Crystal  Space group  Case  Functional  Remark  Result
In-Ga-Zn oxide (amorphous, 1:3:6 metal atomic ratio)  -  O atom (bonded to 1 Ga and 3 Zn; 2.85 Å from the defect) at an O vacancy (charge 0; the missing O was bonded to 2 Ga and 2 Zn; nearest metals Ga at 1.4 Å, Ga at 1.6 Å, Zn at 2.1 Å, Zn at 2.5 Å and Zn at 3.3 Å)  LAK on r²SCAN geometries  such values missed their lab check; a learned potential made the glass  oxygen-17 quadrupolar coupling C_Q -1.56 MHz
homogeneous gas-phase protolytic reaction between TiCl$_4$ and N$_2$H$_4$ producing Ti(NH$_2$NH)Cl$_3$ and HCl  -  -  transition-state theory with Eckart tunneling on PW6B95-D3(BJ)//ωB97X-D3(BJ)  the same calculation in ωB97M-V missed its lab check on rates  log10 rate constant (cm3 molecule-1 s-1, 100 °C, high-P limit) -16.4; log10 rate constant (cm3 molecule-1 s-1, 200 °C, high-P limit) -15.9; log10 rate constant (cm3 molecule-1 s-1, 300 °C, high-P limit) -15.6; log10 rate constant (cm3 molecule-1 s-1, 400 °C, high-P limit) -15.3
α-quartz silicon dioxide  P3$_2$21  Gd-for-Si substitution, with the pure elements as reservoirs  rev-vdW-DF2 with HSE06 band edges  not converged with the cell's size; the guest's 4f shell is frozen; not checked against measurements  formation energy for E$_F$ in the middle of the band gap 1.02 eV; thermodynamically stable charge state at E$_F$ = E$_{VBM}$ + E$_g$/2 -1 e
silicon  -  C-Au pair (C$_{\mathrm{Si}}$–Au$_{\mathrm{Si}}$), charge -1, spin 1, about C3v symmetry, nucleus: Au with 1 C at 2.26 Å and 3 Si at 2.46 to 2.47 Å, part of the defect and with the most spin  DD-PBE0 on HSE06 geometries  transition-metal guests' couplings missed their lab check; the orbital term is left out, and may be large  ¹⁹⁷Au Fermi contact term a$_{iso}$ -28.7 MHz; gold-197 anisotropic hf parameter b (A∥ = a + 2b) -7.14 MHz
lone yttrium adatom on suspended monolayer 1H-WS$_2$ with a tungsten monovacancy  -  -  HSE06+rVV10 on r²SCAN+rVV10 geometries  not checked against measurements; a trap on the path costs more to leave; leaving the opening costs more  permeation barrier across the sheet, referenced to the landing site 0.00 eV
InGaZnO$_4$ (amorphous)  -  reaction Zn-O + HF → Zn-F + H-O of one molecule with one Zn-O bond, at one 1.99 Å bond picked for a low product, with the attacked Zn bonded to 4 O, and the leaving O to 1 Ga, 1 Zn and 1 In at angles of 100° and 116° to the bond  r²SCAN+rVV10  a learned potential made the glass; other bonds change too; the molecule falls apart with no barrier; includes a lasting rearrangement of the glass  zero-point contribution to the energy of reaction (referenced to the isolated molecule and pristine glass) 0.13 eV
In-Ga-Zn oxide (amorphous, 1:3:2 metal atomic ratio)  -  O atom (bonded to 2 Ga and 1 Zn at 1.81 to 1.91 Å), defect-free, quenched sample 1  r²SCAN with semicore states  such values missed their lab check; a learned potential made the glass  oxygen-17 quadrupolar coupling C_Q 5.06 MHz
GaAs (F-43m) with 6.25% of the As atoms replaced by Se (1.4×10²¹ cm⁻³)  -  periodic array of neutral dopants, at the undoped r2SCAN lattice, no spin-orbit coupling  LAK on r²SCAN geometries  the same calculation in HSE06 missed its lab check  computed ΔE$_g$ (undoped host, same electron density, jellium background) -0.011 eV
rutile-structured TiO$_2$ with Ti-site Zr substitution (1 in 8 f.u.)  -  (110) film at +2% biaxial strain, space group Cm  GGA-PBEsol  not checked against measurements; for one orientation of the dopants  min. optical phonon freq. at Γ (24 atoms/cell, no NAC) 54 cm^-1; highest zone-centre optical phonon frequency in the 24-atom cell without LO-TO splitting 792 cm^-1
the gas-phase reaction Al(N(CH3)2)2(EtCp) → Al(cyclo[C(CH2CH2)CHCHCHCH])(N(CH3)2) + HN(CH3)2  -  -  optB88-vdW//PBE0-D3(BJ)  the same calculation in ωB97M-V missed its lab check on main-group barriers; the saddle lies below the separated products; a bond opens before this saddle, over an unknown barrier  activation enthalpy at 298 K (one step) 136.7 kJ mol⁻¹
gaseous TiCpMe2  -  name: (cyclopentadienyl)dimethyltitanium  B2GP-PLYP-D3(BJ)//ωB97X-D3(BJ)  not checked against measurements  IE_v 6.75 eV; IE_ad 6.50 eV; vertical EA 0.15 eV; AEA 0.49 eV; VDE of the anion 0.67 eV
an O vacancy near the interface of amorphous Al2O3 on amorphous In3GaZn2O8  -  6.7 Å into the amorphous In3GaZn2O8 from interface 2  HISS  one site in one model; one charge is only metastable; the glass itself may hold the carrier; the defect moves or rebonds away from this site; a lower structure may be missing; the same calculation in HSE06 missed its lab check  +2/0 trap level above the valence band edge of amorphous In$_3$GaZn$_2$O$_8$ 3.55 eV
4H-SiC  P63mc  Pb on Si's site, 4H polytype, hexagonal (h) Si site, neutral, 1e20 defects/cm³, averaged over directions  r²SCAN + T-matrix and Boltzmann transport  this method missed its lab check  lattice thermal conductivity at 300 K with a boundary scattering length of 20 nm 26.1 W m-1 K-1; lattice thermal conductivity at 300 K with a boundary scattering length of 100 nm 56.5 W m-1 K-1; lattice thermal conductivity at 300 K with a boundary scattering length of 1000 nm 86.7 W m-1 K-1
gaseous AsCl2(OEt)  -  name: dichloro(ethoxy)arsine  ωB97M-V//ωB97X-D3(BJ)  not checked against measurements  IE_v 10.59 eV; AEA 1.34 eV; VDE of the anion 3.37 eV
Ca and Ta co-doped wurtzite GaN (4.17% and 2.08% of cation sites, respectively)  -  stress-free, one quasi-random Ga45Ca2TaN48 cell, uniform polarization reversal through the layered hexagonal structure  LDA  not checked against measurements  ΔE$_{sw}$ (switching barrier) 416.8 meV per formula unit; ΔE between final and initial polarization states, E$_{final}$ − E$_{initial}$, with dopants kept on their original sites 0.9 meV per formula unit; P$_{sp}$ (half the switching charge along c) 133.3 μC/cm²
amorphous Ta2O5 with 4.7 OH per nm²  -  reaction HfCp(OMe)3 → Hf(C5H5)(OMe)2* + OMe* (HfCp(OMe)3 = (cyclopentadienyl)trimethoxohafnium), 1.27 nm² cell, gas at 10 Pa  transition-state theory on HSE06-D3(BJ)//r²SCAN+rVV10  r2SCAN+rVV10 missed its lab check on sticking probabilities; crowded by its periodic images; includes a rearrangement of the surface; one patch of a glass that a learned potential made; the product can fall back, so it assumes a further step that takes 1 s; the saddle may be that of another motion; the slab has a lower form; with estimated vibrations  log10 of the net rate per site in s⁻¹ at 150 °C, ignoring competing reactions 1.0; log10 of the net rate per site in s⁻¹ at 250 °C, ignoring competing reactions 0.9; log10 of the net rate per site in s⁻¹ at 350 °C, ignoring competing reactions -1.7; log10 of the net rate per site in s⁻¹ at 450 °C, ignoring competing reactions -4.1
MgCu$_4$In  F$\bar{4}$3m  -  r²SCAN + spin-orbit coupling + Boltzmann transport  the same calculation in r2SCAN missed its lab check  electron mean free path λ at 295 K, from the ρλ product and the phonon-limited resistivity 9.73 nm; electronic mean free path at 295 K, weighted by contribution to the current 11.0 nm
zinc(II) oxide  -  Si-Na pair (Si$_{\mathrm{Zn}}$–Na$_{\mathrm{Zn}}$), charge +1, atom: Si with 4 O at 1.63 to 1.67 Å, part of the defect  r²SCAN ΔSCF  such values missed their lab check; the frozen core may make Si's shifts 10 to 20% too large  ΔE$_B$(Si 2p) relative to Si_Zn (q = +2) -0.47 eV; initial-state contribution to the Si 2p core-level shift relative to substitutional Si on the Zn site in charge state +2 -0.50 eV; core-hole screening contribution to the Si 2p binding-energy shift with respect to substitutional Si_Zn with charge +2 0.03 eV
Ir  Fm-3m  V on Ir's site at the intrinsic stacking fault on (111)  RPBE on r²SCAN geometries  not checked against measurements  E$_{seg}$ at the site nearest the fault plane, negative for binding -0.254 eV
MoH(CO)$_2$* → MoH(CO)* + CO* on Mo(110)  -  -  RPBE//rev-vdW-DF2  this method puts whole depositions too far uphill  reaction energy relative to isolated adsorbed species, without coadsorbate interactions 0.24 eV
polar orthorhombic (Pca21) HfO$_2$ with La on 6.25% of the cation sites and W on 3.12% of the cation sites  -  stress-free, one quasi-random Hf29La2WO64 cell, uniform polarization reversal with the polar and spacer layers swapping roles  r²SCAN  not checked against measurements; another path to the same state is lower  ΔE$_{sw}$ (switching barrier) 48.7 meV per formula unit
monoclinic ZrO$_2$ (P21/c) with Y on 6.25% of its metal sites, 1.56% of its O sites vacant as charge compensation and an extra 1.56% vacant without it  -  stress-free, one quasi-random Zr30Y2O62 cell  r²SCAN+rVV10  not checked against measurements  mean strain-clamped static permittivity, electronic plus ionic 19.4; average high-frequency dielectric constant ε$_∞$ 4.99; smallest eigenvalue of the static ε$_r$ tensor at zero strain change 16.4; intermediate principal component of the static permittivity tensor (clamped) 20.0; largest principal static dielectric constant at fixed strain 21.8
reaction Co(CO)* → Co* + CO* on Si-terminated CoSi2(111) precovered with 2.7 Co per nm²  -  1.12 nm² cell  optB88-vdW//rev-vdW-DF2  this method puts whole depositions too far uphill; the program warned about an electronic state  reaction energy relative to isolated adsorbed species, without coadsorbate interactions -0.11 eV
a free-standing (-101) film of 16 cation layers cut from monoclinic (P21/c) HfO2  -  bare  LDA on r²SCAN+rVV10 geometries  not checked against measurements  surface energy (mean of both faces) 1.71 J/m2; ΔE vs. bulk monoclinic (P21/c) 231.5 meV per cation; absolute difference in E$_{vac}$ between the top and bottom surfaces 0.00 eV
additional N atom in a-W$_2$N  -  mean over cells, without zero-point energy  PBEsol on rescaled r²SCAN geometries  not checked against measurements; the glass itself settled at a site, which makes this unsure; a learned potential made the glass  absorption energy per atom at the most stable site relative to N$_2$ gas -1.68 eV
the gas-phase reaction C2H6 → C2H5 + H  -  -  ωB97M-V//PBE0-D3(BJ)  not checked against measurements  reaction enthalpy at 298 K 421.2 kJ mol⁻¹
reaction NiCl* → Ni* + Cl* on Al/Ni-terminated NiAl(110) precovered with 7.5 Al(CH3) per nm²  -  0.94 nm² cell  harmonic transition-state theory on r²SCAN+rVV10//rev-vdW-DF2  the same calculation in rev-vdW-DF2 missed its lab check on clean surfaces' barriers; the layer rearranges into a higher form than its reference, and a lower one may exist; an adsorbed state may be short-lived; the barrier may be too high, as the path starts above the reactants' lowest state; may be too fast, as any rise to the separated fragments isn't counted; a reactant or product has no intact minimum  log10(k$_f$/s⁻¹) at 200 °C 1.2; log10(k$_f$/s⁻¹) at 300 °C 3.2; log10(k$_f$/s⁻¹) at 400 °C 4.6
clean TiSi$_2$(001) with the C54 structure  -  reaction Si(nPr)(OMe)3 → C6H15O3Si* + H* (by C-H scission; Si(nPr)(OMe)3 = trimethoxy(propyl)silane), 1.57 nm² cell  rev-vdW-DF2//r²SCAN+rVV10  r2SCAN+rVV10 missed its lab check on barriers; a lower, reacted state exists; includes a rearrangement of the surface; the slab has a lower form  activation barrier from the adsorbed state 1.01 eV
amorphous In-Ga-O with In:Ga = 3:1  -  Ga atom (bonded to 4 O; 3.46 Å from the defect) at interstitial H (charge +1; as a hydroxyl; nearest metals In at 2.4 Å, Ga at 2.7 Å, In at 2.7 Å, In at 2.8 Å and In at 2.9 Å)  r²SCAN  such values missed their lab check; a learned potential made the glass  ⁷¹Ga C_Q 14.8 MHz; electric field gradient asymmetry parameter 0.54
interstitial Cu in amorphous SrTiO$_3$  -  charge +1, mean over cells  HSE06 on r²SCAN geometries  not checked against measurements; a learned potential made the glass  barrier for 10 Å migration out of its deepest site 1.41 eV
[Sr(HPO$_4$)(H$_2$O)$_7$](aq)  -  square antiprismatic, singlet, ligand bound by 1 phosphoryl O, protonated at phosphoryl O; ligand, in any protonation state: phosphate  ωB97M-V/SMD//B3LYP-D4 with 12 explicit outer waters  -  total intrinsic atomic orbital (IAO) charge on the outer waters -0.08 e
gaseous bis(1-dimethylamino-2-methyl-2-propoxo)tin (Sn(dmamp)2)  -  C atom (bonded to 2 H, N and C; one of 2 alike), isolated molecule  r²SCAN+rVV10  -  d$_{min}$(C–H) 1.09 Å; maximum bond distance r$_{max}$(C–H) 1.10 Å; C–N bond length 1.47 Å; internuclear distance of the carbon-carbon bond 1.55 Å